Computed values

formula	symmetry	system	method	remark	result	expt.
KInO2	R-3m	-	r²SCAN	-	volume per atom 14.5 A^3/atom	-
MnOs	Pm-3m	(211) surface	r²SCAN	-	vacuum work function 4.32 eV	-
KNa7Al8Si8O32	P1	-	r²SCAN	-	net spin moment 0.00 Bohr magnetons per atom	-
Tl2Cr3Te6	C2/m	-	r²SCAN+rVV10	the magnetic order is undecided	net spin moment 0.78 Bohr magnetons per atom	-
rocksalt NaCl	-	(210)-oriented surface	r²SCAN	-	surface energy per unit area 0.32 J m⁻²	NaCl (Fm-3m): surface energy 0.3 J/m² (experimental)
CaAl2Si2-type BaMg2As2	P-3m1	-	HSE06	-	net spin moment 0.00 Bohr magnetons per atom	-
full-Heusler Ni2MnSb	-	(331)-oriented surface	r²SCAN	-	surface energy per unit area 1.16 J m⁻²	-
Ca2Ir2O7	Fd-3m	-	r²SCAN	-	maximum local magnetic moment 0.19 μ_B; Js 0.08 T; Fermi-level spin polarization magnitude 51 %; energy advantage of parallel spin alignment over the best alternative arrangement 4 meV per magnetic atom	-